Simulation summary

Crystal  Symmetry  Case  Method  Remark  Result
A15 Zr3Au  Pm-3n  -  r2SCAN  -  formation energy -0.4 eV/atom
LaBi₃Te₆  P2₁/m  -  HSE06  -  theoretical least direct gap 1.12 eV
PbGa₂I₆  R3  -  HSE06  -  theoretical band gap 3.0 eV
ReNi₂  Immm  (015) facet, no spin  r2SCAN  -  surface energy 2.8 J/m2
LiMo2O4  Imma  -  r²SCAN+U  -  magnetic moment 0.0 μB/atom
InGaTe₃  Cc  -  PBEsol  -  volume 33 Å³/atom
DyNiAl  P6̄2m  -  r2SCAN  -  volume 18 Å³/atom
In2BiAs  I-42d  -  r²SCAN+rVV10  without scattering by electrons  lattice thermal conductivity along a at 300 K by the Boltzmann equation in r2SCAN 4.61 W/(m K); lattice thermal conductivity along b at 300 K by the Boltzmann equation in r2SCAN 4.61 W/(m K); lattice thermal conductivity along c at 300 K by the Boltzmann equation in r2SCAN 4.68 W/(m K); mean lattice thermal conductivity with one isotope of each element at 300 K by the Boltzmann equation in r2SCAN 4.64 W/(m K); lattice thermal conductivity in its best direction at 300 K by the Boltzmann equation in r2SCAN 4.68 W/(m K)
TaCo₂B₃  Pnma  -  r²SCAN, for the best-conducting or the mean polarisation  above a zero of ε1 at 0.29 eV that is too damped to count  energy of the lowest plasmon for the best-conducting or the mean polarisation 23.43 eV
Al₂GeS  I4̄2d  -  r²SCAN, from the elastic constants  -  longitudinal sound speed of a polycrystal 6.31 km/s; shear sound speed of a polycrystal 3.56 km/s; Debye temperature from the elastic constants 417 K
Mg₅(AsO₄)₃F  P6₃/m  -  DD-RSH-CAM with spin-orbit coupling  -  theoretical excess of the least direct gap over the band gap by DD-RSH-CAM 0.12 eV
TeO₂  P2₁2₁2₁  -  G0W0 from r²SCAN (with r²SCAN's spin-orbit coupling added)  -  theoretical least direct gap by G0W0 with spin-orbit coupling 4.73 eV; theoretical excess of the least direct gap over the band gap by G0W0 with spin-orbit coupling 0.12 eV
Ca₄RhIn  P1̄  no spin  r2SCAN  -  density 3.52 g/cm³; cohesive energy 3.12 eV/atom; states at Fermi level 0.411 per eV per atom
DyAgSe₂  P2₁2₁2₁  -  r²SCANh  -  volume 25 Å³/atom
Hf₈N₅  P4̄m2  -  Eliashberg theory (on r²SCAN's linear response, with PBEsol's spin-orbit correction)  -  Sommerfeld coefficient γ in r2SCAN, with any correction for spin-orbit coupling 18.72 mJ/(mol K²); superconducting temperature by anisotropic Eliashberg theory in r2SCAN, with any correction for spin-orbit coupling 3.1 K; electron-phonon coupling λ 0.60; superconducting temperature by isotropic Eliashberg theory 2.6 K; spread of the superconducting gap over the Fermi surface in r2SCAN, with any correction for spin-orbit coupling 64 %; London penetration depth without defects in r2SCAN, with any correction for spin-orbit coupling 76 nm
MgPtGa₄  I4/mcm  -  r²SCAN+rVV10  -  volume 17 Å³/atom